{"compound": "Cs3K2AgSb2", "space_group": "R-3m", "system": "-3.6% biaxial strain in the (10-10) plane", "method": "AM05", "remark": "doubtful", "mh* (harmonic average over directions) [m_e]": 1.059}
{"compound": "triclinic Sb4SeO7", "space_group": "#2", "method": "r2SCAN+D3(BJ)", "remark": "doubtful: the gap is so narrow that the bands may be inverted", "mh* (harmonic average over directions) [m_e]": 0.908}
{"compound": "Mg2YSbO6", "space_group": "R3", "method": "TASK", "remark": "doubtful", "mh* (harmonic average over directions) [m_e]": 4.086}
{"compound": "orthorhombic Mg2VO3", "space_group": "#71", "system": "+2% [010] uniaxial strain, lateral dimensions fixed", "method": "PBEsol", "mh* (harmonic average over directions) [m_e]": 2.075, "maximum atom-resolved spin moment [Bohr magnetons]": 2.319, "strain energy per atom [meV per atom]": 3.560, "uniaxial stress (tension positive) [GPa]": 6.284}
{"compound": "orthorhombic AgHS", "space_group": "#39", "method": "HLE17", "mh* (harmonic average over directions) [m_e]": 0.754}
{"compound": "6H-SiC", "space_group": "P63mc", "system": "+1.5% shear strain between [1-100] and [11-20]", "observed": "unstrained SiC (6H, P63mc): hole mass 1 m_e (single overall value)", "method": "SCAN", "mh* (harmonic average over directions) [m_e]": 0.684, "median of the optical transition energies [eV]": 8.023}
{"compound": "rocksalt NaF", "system": "under biaxial strain of +1.6% in the (001) plane, other dimensions fixed", "method": "PBEsol", "mh* (harmonic average over directions) [m_e]": 2.393, "strain energy per atom [meV per atom]": 1.648, "half-trace of the in-plane stress tensor (compression negative) [GPa]": 1.815}
{"compound": "BiO2", "space_group": "C2/c", "system": "-1.5% biaxial strain in the (100) plane", "method": "r2SCAN", "remark": "doubtful", "mh* (harmonic average over directions) [m_e]": 2.107}
{"compound": "wurtzite BP", "method": "PBEsol", "mh* (harmonic average over directions) [m_e]": 0.361}
{"compound": "α-TeO2", "space_group": "P41212", "system": "+3% biaxial strain in the (001) plane, other dimensions held", "method": "SCAN+rVV10", "mh* (harmonic average over directions) [m_e]": 3.378, "median of the optical transition energies [eV]": 6.161, "strain energy per atom [meV per atom]": 7.426, "half-trace of the in-plane stress tensor (compression negative) [GPa]": 2.891}
{"compound": "monoclinic Ga2Sc3N5", "space_group": "#12", "method": "r2SCAN", "mh* (harmonic average over directions) [m_e]": 0.485}
{"compound": "Al6Si5", "space_group": "R-3c", "system": "at 10 GPa", "method": "vdW-DF3-opt2", "mh* (harmonic average over directions) [m_e]": 0.355}
{"compound": "NaLiSc2S4", "space_group": "P3m1", "system": "-4.5% biaxial strain in the (0001) plane", "method": "MS2", "mh* (harmonic average over directions) [m_e]": 0.506}
{"compound": "orthorhombic PbCO3", "space_group": "#59", "system": "P = 8 GPa", "method": "revTPSS", "remark": "doubtful", "mh* (harmonic average over directions) [m_e]": 2.310}
{"compound": "rhombohedral NiAg2Mn2O6", "space_group": "#148", "method": "PBEsol", "remark": "not the ground state; doubtful", "mh* (harmonic average over directions) [m_e]": 4.800}
{"compound": "MgTe", "space_group": "F-43m", "method": "LDA", "mh* (harmonic average over directions) [m_e]": 0.396, "modulus of rigidity (Hill average) [GPa]": 11.38, "polycrystalline Young's modulus (Hill) [GPa]": 31.10, "second-order elastic constant C11 [GPa]": 48.17, "second-order elastic constant C12 [GPa]": 34.26}